CaFe<sub>3</sub>Ti<sub>4</sub>O<sub>12</sub> (Im-3) by HSE06, on the structure from r²SCAN+U, of the electrons alone, at long wavelengths -> refractive index from the HSE06 hybrid functional 2.404, Δn (HSE06) 0.000
BiCo<sub>2</sub>O<sub>6</sub> (P-31m) by hybrid DFT (HSE06) -> theoretical band-gap energy 0.7 eV
Hf<sub>8</sub>GeSi<sub>7</sub> (P-1) by DFT (r2SCAN) -> ρ 10.32 g/cm³, E<sub>compound</sub> − E<sub>competing</sub> phases 4 meV atom⁻¹, energy of cohesion 6.30 eV atom⁻¹, density of states at the Fermi energy 0.19 per eV per atom
Mg<sub>3</sub>Al<sub>2</sub>N<sub>4</sub> (C2/c) by r²SCANh (remark: without LO-TO splitting) -> maximum zone-center phonon frequency (no LO-TO splitting) 810 cm⁻¹